First-principles data

The reaction RuO4 → RuO3* + O* at a full inhibitor layer of isopropanol (bound by iPrOH → C3H7O* + ½ H2; 3.8 per nm²), less one molecule per cell, on clean (0001) facet of Ru (cell footprint 1.57 nm²) was studied in optB88-vdW//r2SCAN+rVV10 (remark: not checked against measurements; its electronic state is in doubt), where its reaction energy to the adsorbed products, relative to the separated reactants equals -4.88 eV.